First-principles data

r2SCAN molecular dynamics run on aluminium arsenide (F-43m, #216), PKA on the Al sublattice, bonded to 4 As, 144-atom cell at 0 K, kicked along [-1 0.15 0.55], 46° from pointing at a bonded neighbour, on a line that passes 1.1 Å from the As atom 4.6 Å ahead, one trajectory after a recoil of 29.7 eV finished: time of maximum potential energy = 158.2 fs, displacement of the primary knock-on atom from its lattice site at maximum potential energy = 2.77 angstrom, minimum Al–Al distance reached in the cell = 2.01 angstrom, minimum Al–As distance reached in the cell = 1.52 angstrom, minimum As–As distance reached in the cell = 2.15 angstrom